Simulation summary

Crystal & Space group & Method & IP [eV] \\
\hline
Cu2 La4 O9(010) & Pbcn, no. 60 & r2SCAN+U & 5.31 \\